We ran r²SCAN on triclinic KAlAs$_{2}$O$_{7}$ (space group P$\bar{1}$, no. 2) and found that its hole mass (at 12° from the normal to the ac plane) is 3.7 m_e, its hole mass (at 14° from c) is 6.0 m_e and its hole mass (at 10° from a) is 14 m_e.
We ran r²SCAN+rVV10 on Ba2ZnAsN (space group P21/m) and found that its hole mass (along b) is 0.13 m_e and its hole mass (along c) is 0.94 m_e.
We ran r²SCAN+rVV10 on monoclinic Rb$_{2}$KLaBr$_{6}$ (space group P2$_{1}$/c, no. 14) and found that its hole mass (normal to the ab plane) is 6.4 m_e, its hole mass (along b) is 24 m_e and its hole mass (along a) is 34 m_e.
We ran r²SCAN+rVV10 on triclinic ZnGa$_{2}$Te$_{3}$Se (space group P1, no. 1) and found that its hole mass (along [110]) is 0.26 m_e, its hole mass (at 13° from [011]) is 0.52 m_e and its hole mass (at 23° from [1−10]) is 2.1 m_e.
When C8H24Cl2N2O (space group C2/c) is calculated with r²SCAN+rVV10, the hole mass (at 13° from c) is 38 m_e and the hole mass (along b) is 41 m_e.
We ran r²SCAN+rVV10 on PbCl2-type barium chlorobromide and found that its hole mass (along b) is 1.8 m_e, its hole mass (along a) is 2.5 m_e and its hole mass (along c) is 5.2 m_e.
When SrPtCl6 (space group R-3m) is calculated with r²SCAN+rVV10, the hole mass (in the ab plane) is 2.6 m_e and the hole mass (along c) is 9.4 m_e.
We ran r²SCAN+rVV10 on monoclinic C$_{14}$H$_{11}$KO$_{4}$ (space group C2/c, no. 15) and found that its hole mass (along b) is 0.89 m_e.